DFT results

At the MEAM (force field) level, SiC3 (P-4m2) (remark: doubtful: the cell and its end members may not have kept one structure) shows an alloy formation energy referenced to the Fd-3m phases of silicon and carbon of -33.68 meV per atom.